compound, space group, case, method, remark, result, measured
TiSiN2O, Cm, -, GGA-PBEsol, -, static dielectric constant ε_0 14.9, -
KH3F4, R-3c, -, GGA-PBE, -, cell parameter a 7.434 angstrom; c lattice constant 12.90 angstrom, "a = 7.458, c = 11.818 Å (173 K)"
anatase hafnium dioxide, -, "neutral hafnium vacancy (V_{Hf}), supercell size: 30 atoms, chemical potential limit: O-rich", SevenNet-l3i5+D3(BJ) (machine-learned potential), -, E_form 6.87 eV, -
InGaP2(11-20) slab, P3m1, 8.1 Å thick, r²SCAN, -, calculated bandgap energy 1.96 eV, "bulk Ga0.5In0.5P (alloy, F-43m): band gap 1.9 eV (298 K, direct, random alloy (disordered Ga/In))"
AlSb (aluminium antimonide), R-3m, "free-standing 2D crystal, layer count 2", LDA, -, N(E) within ~0.2 eV of E_F 0.499 states/eV per atom, -
Ga2Te5 (digallium pentatelluride), I4/m, -, GGA-PBEsol, -, formation energy per atom -0.21 eV atom⁻¹, -
W3MoSe4Te2S2, Pm, -, r2SCAN+rVV10, doubtful: it includes the strain energy of another functional's geometry, formation energy per atom -0.57 eV atom⁻¹, -
ScBi2AlO6, R3, "neutral O vacancy (next to 1 Al), 30-atom cell, from the pure elements", RPBE, doubtful: it includes the strain energy of another functional's geometry, E_form 4.16 eV, -
Sn4Ge3Si3, Imm2, -, GGA-PBE, -, cell parameter a 4.242 angstrom; cell length b 4.269 angstrom; c lattice constant 30.32 angstrom, -
CSi3(11-20) slab, R3m, 9.9 Å thick, MS2, doubtful: it includes the strain energy of another functional's geometry, specific surface energy 0.90 J m-2, -
CdSe, -, "(110) film, about 13 Å thick, with Te for the outermost Se", HSE06@PBE, -, calculated bandgap energy 1.54 eV, -
Al3GaTe2SeS, P3m1, -, vdW-DF-cx, doubtful: it includes the strain energy of another functional's geometry, enthalpy of mixing ΔH_mix from the P3m1 end members Ga4Te2SeS and Al4Te2SeS -23.22 meV/atom, -
WMoN2, P3m1, "(11-20) surface, 5.8 Å film", GGA-PBEsol, -, specific surface energy 1.58 J m-2, -
W3MoS7Se, P3m1, "neutral sulfur vacancy (V_{S}) (site 4 of 7), 48-atom cell, μ_i = μ_i(pure element)", PBE+D3(BJ), -, E_form 3.55 eV, -
Ga6AlInP6As2, P1, -, LDA, -, calculated bandgap energy 1.17 eV, -
PtTe2, -, "P substituting for Te in a sheet, 12.5% P", GGA-PBE, doubtful, work function 4.50 eV, -